Simulation summary

At the DFT (r2SCAN) level, the In_Pb defect (site 1 of 5) in Pb5S3SeTe (space group R3m, rhombohedral) (1 out of 20) (remark: doubtful: it includes the strain energy of another functional's geometry) shows an energy of substitution of 0.8 eV.